DFT results

At the r2SCAN+rVV10//rev-vdW-DF2 level, loss of one Cl atom from adsorbed SiBrCl₂ to the surface, forming SiBrCl* and Cl*, on Si-terminated NbSi₂(101̄2) (remark: not checked against measurements) shows a reaction energy at infinite separation of the adsorbed species of -0.41 eV.
At the HSE06 ΔSCF on r2SCAN+rVV10 geometries level, a C atom (in C5HF6O2, which has no bond to the surface; bonded to 3 F and C; one of 2 alike) of reacted hexafluoroacetylacetone (enol) (split into C5HF6O2 (with no bond to the surface) and H (on N)) on amorphous Si2N2O with 1.7 NH2, 3.4 OH and 3.4 NH per nm² (coverage 0.85 per nm²) (remark: not checked against measurements; one small patch, and a learned potential made the glass; the surface is metastable, as it has a lower form; other products may be lower) shows a C 1s binding energy shift relative to gas-phase Hhfac (C bonded to 3 F and C, at 1.34, 1.34, 1.34 and 1.52 Å from its heavy neighbors) of -2.57 eV.
According to r2SCAN-D4//PBE0-D3(BJ), the gas-phase reaction BH2F → BHF + H (remark: not checked against measurements) has a reaction enthalpy Δ_rH at T = 298 K of 416.4 kJ mol⁻¹.
According to LAK on r2SCAN geometries, an O atom (bonded to 2 In and 2 Zn; 3.24 Å from the defect) at an O vacancy (charge 0; the missing O was bonded to 3 In and 1 Zn; nearest metals In at 2.0 Å, In at 2.4 Å, Zn at 2.6 Å, In at 2.8 Å and Zn at 3.4 Å) in amorphous indium zinc oxide with an atomic In:Zn ratio of 1:1 (remark: such values missed their lab check; a learned potential made the glass) has a ¹⁷O quadrupolar coupling constant C_Q of 2.19 MHz.
At the HSE06//r2SCAN+rVV10 level, the reaction HF(g) → HF(surface, split or whole) on initially pristine α-MoO₃(010) with HF adsorbed at 1.5 nm⁻² (1.29 nm² cell) (remark: not checked against measurements; the slab may be too thin) shows a ΔE_r averaged over coverage from 0 to this value of -0.18 eV and an average ΔE of reaction over the coverage range from 0.8 per nm² to the present coverage of -0.30 eV.
At the HSE level, N on O's site next to a vacancy of O in monoclinic HfO2 [P21/c] (in its lowest form at each charge) (remark: not checked against measurements) shows a shift of the defect formation energy on -1.5% hydrostatic volume change, q = -1, Fermi level pinned at the valence band maximum of 23 meV, a shift of the defect formation energy on +1.5% hydrostatic volume change, q = -1, Fermi level pinned at the valence band maximum of -12 meV, a strain-induced shift in formation energy under -2% in-plane biaxial strain on (001), q = -1, E_F = E_VBM of 95 meV, a strain-induced shift in formation energy under +2% in-plane biaxial strain on (001), q = -1, E_F = E_VBM of -86 meV, a change in defect formation energy at -1% strain under uniaxial stress along [100], charge state -1, Fermi level at the VBM of 53 meV and a change in defect formation energy at +1% strain under uniaxial stress along [100], charge state -1, Fermi level at the VBM of -53 meV.
According to r²SCAN, an In atom (bonded to 5 O; 2.82 Å from the defect) at an O vacancy (charge +2; the missing O was bonded to 4 In; nearest metals In at 2.1 Å, In at 2.2 Å, In at 2.4 Å, In at 2.8 Å and In at 3.6 Å) in amorphous indium zinc oxide with an atomic In:Zn ratio of 5:1 (remark: not checked against measurements; a learned potential made the glass; without the cell's charged background, about 0.2 eV higher per unit of positive charge; with the core hole its sign may differ) has an initial-state indium 1s core-electron binding energy minus its mean value in the film without defects of 0.04 eV and a defect-induced initial-state shift in the In 1s binding energy of the same atom of -0.04 eV.
At the GGA-PBEsol level, Sc-substituted m-phase HfO₂ (P21/c) with a Sc cation fraction of 6.25% and a compensating O-vacancy fraction of 1.56% (clamped to the polar phase's (001) plane at -3% biaxial strain, in its own lowest orientation, one quasi-random Hf30Sc2O63 cell) (remark: not checked against measurements) shows a shortest pseudocubic lattice parameter of 4.867 Å, an intermediate-length cell edge in the pseudocubic setting of 5.064 Å and a largest of the three pseudocubic cell lengths of 5.391 Å.
According to PBEsol on HSE06 geometries, an oxygen self-interstitial next to a substitutional silicon impurity at the indium site in c-In₂O₃ (charge 0, spin 1/2, on the In site with 6 O at a mean 2.19 Å, about C1 symmetry, nucleus: In with 6 O at 2.09 to 2.29 Å, 2.25 Å from the atom with the most spin) (remark: this charge is never the stable one; the isotropic part lacks core polarization) has an isotropic hyperfine coupling constant a_iso for ¹¹⁵In of -71.1 MHz and an axial component of the ¹¹⁵In hyperfine tensor, (A∥ − a_iso)/2 of -1.72 MHz.
According to ωB97M-V//r2SCAN+rVV10 with a CCSD(T) cluster correction, the etch step (*N)SiF3 + *Si-F → *N-*Si + SiF4(g), where the two that stay were already bonded before the step (SiF4 leaving, with a neighbour's F; once the site has reacted with 2 HF) on (0001) face of beta-Si₃N₄ bearing 6.0 fluorine atoms and 6.0 NH per square nanometer (1.50 nm² cell) (remark: r2SCAN+rVV10 missed its lab check on desorption; the product is barely a minimum) has an energy to desorb the gaseous product of 0.44 eV.
According to rev-vdW-DF2, the reaction Al(N(CH3)2)(EtCp)* → Al(EtCp)* + N(CH3)2* on Al-terminated RuAl(100) (remark: this method missed its lab check) has an intrinsic activation energy of the surface step, from the adsorbed reactant of 0.94 eV.
According to r²SCAN, an In atom (bonded to 6 O; 3.96 Å from the defect) at an O vacancy holding one H (charge +1; as H on metal; the missing O was bonded to 1 In and 2 Ga; nearest metals Ga at 1.7 Å, Ga at 1.9 Å, In at 2.2 Å, Ga at 3.4 Å and In at 3.4 Å) in non-crystalline In–Ga–Zn oxide with [In]:[Ga]:[Zn] = 1:4:1 (remark: not checked against measurements; a learned potential made the glass; without the cell's charged background, about 0.2 eV higher per unit of positive charge; with the core hole its sign may differ) has an initial-state indium 1s core-electron binding energy minus its mean value in the film without defects of -0.35 eV and a defect-induced initial-state shift in the In 1s binding energy of the same atom of 0.08 eV.